{"formula": "Nd on the Hf sublattice at the 180° domain boundary on (010) in polar orthorhombic Hf₀.₅Zr₀.₅O₂ (Pca2_1, No. 29)", "case": "tetragonal distortion in antiphase across a Pbca-like boundary, polar layers not offset, cation planes alternating along the c axis, net charge -1, defect at nonpolar parent coordinates (0, 0, 0), 53 Å² of boundary per defect", "xc": "r2SCAN+rVV10", "shortest bond length of Nd at its most favorable position at the domain wall [angstrom]": 2.22, "Bader charge of Nd at its most stable site at the domain wall [e]": 2.20, "shortest neodymium bond in the energetically preferred domain [angstrom]": 2.21, "Nd Bader charge in the more stable domain [e]": 2.21}